Computed values

Within optB88-vdW on rev-vdW-DF2 geometries, an ordered monolayer of the sulfonic acid C12H26O3S (R-SO3H → RSO3* + H*, R = dodecyl, H* on a surface anion) on clean AlN(10-10) surface (4.32 molecules/nm², 2 per cell) (remark: this kind of calculation missed its lab check; such changes were mostly too negative) is found to have a work function change upon coating (vacuum level shift, no band bending) of -0.61 eV.
Within PBEsol on rescaled r2SCAN geometries, a freestanding [110]-oriented nanowire, 0.84 nm in diameter, of ditantalum silicide (I4/mcm) (30-atom Ta20Si10 repeat unit, axial transport at 300 K) (remark: not checked against measurements; partly reconstructed from the ideal cut) is found to have a conductance in the ballistic limit of 2.18 G₀, a specific ballistic conductance Gb/A of 0.309 ×10¹⁵ S/m², a ratio of ballistic conductance per cross-sectional area to that of the bulk of 0.793, a σ/σ_bulk in the constant relaxation time approximation with τ = τ_bulk of 0.398 and a relative contribution of the majority spin channel to the total ballistic conductance of 58 %.
Within r²SCAN, rhodium aluminide (Pm-3m) (under (110)[1-11] shear, all other stress components relaxed) is found to have a shear stress (true) at 1.4% applied shear strain of 1.64 GPa, a shear stress (true) at 3.5% applied shear strain of 3.67 GPa, a shear stress (true) at 7% applied shear strain of 5.64 GPa, a shear stress (true) at 10.5% applied shear strain of 7.75 GPa, a shear stress (true) at 14% applied shear strain of 9.75 GPa and a shear stress (true) at 17.5% applied shear strain of 11.5 GPa.
Within r²SCAN, an H atom (neighbours In at 1.91 Å (which has 5 O), In at 1.99 Å (5 O); nearest O at 2.70 and 2.75 Å) at an O vacancy holding two H (charge +2; as one H on metal and a hydroxyl; the missing O was bonded to 3 In; nearest metals In at 1.9 Å, In at 2.3 Å, In at 2.7 Å, Zn at 3.3 Å and Zn at 3.4 Å) in amorphous In-Zn oxide (In:Zn = 1:1) (remark: such values missed their lab check, which had only other elements; a learned potential made the glass; includes a lasting rearrangement of the glass) is found to have an electric quadrupole coupling constant C_Q of the ²H nucleus of 0.059 MHz and an EFG asymmetry parameter η of 0.05.
Cd on Si's site in 4H-SiC (P63mc) (4H polytype, hexagonal (h) Si site, charge +1, 3 unpaired electrons, no free-carrier scattering, 1e20 defects/cm³, 300 K, relaxation-time approximation) was studied in HSE06 (partly with r2SCAN force constants) + T-matrix and Boltzmann transport (remark: the same calculation in r2SCAN missed its lab check on dopants that give free carriers; the defect's scattering is probably a little low; leaves out scattering by the defect's spin or reorientation; from a small supercell, whose images affect the defect strongly), where its frequency below which phonons carry 50% of the heat equals 2.7 THz and its Λph at 50% cumulative κph equals 260 nm.
the aqueous equilibrium [Cu(C6H5N3)(H2O)5]²⁺ + C6H5N3 ⇌ [Cu(C6H5N3)2(H2O)4]²⁺ + H2O (ligand, in any protonation state: benzotriazole) was studied in ωB97M-V/SMD//B3LYP-D4 with no outer waters (remark: this method missed its lab check; the method's mean absolute error on like measurements is 9.3 log units; a structure keeps a stray imaginary mode), where its binding constant expressed as log10 K at 25 °C equals 2.1 and its standard molar Gibbs energy of reaction at 25 °C equals -12.0 kJ mol⁻¹.
Within HSE06 on r2SCAN geometries, an O atom (bonded to 3 Ga; 2.70 Å from the defect) at an O vacancy with one H 2.9 Å away (charge -1; as H on metal; the missing O was bonded to 3 Ga; the metals nearest to the vacant site are Ga at 1.3 Å, Ga at 1.6 Å, Ga at 2.6 Å, Ga at 3.5 Å and Ga at 3.5 Å) in amorphous Ga2O3 (remark: such values missed their lab check; a learned potential made the glass; metals trap two of the electrons) is found to have a ¹⁷O C_Q of 5.25 MHz.
The Zr_Cu–S_Cu defect pair in copper (Fm-3m) (4.57 Å pair in a 108-site cell, parent sites 4.37 Å apart, 2 host atoms common to both first shells) was studied in RPBE on rescaled r2SCAN geometries (remark: the same calculation in r2SCAN missed its lab check on indium's pairs in Cu and Ag), where its Eb (positive if bound) equals 0.067 eV.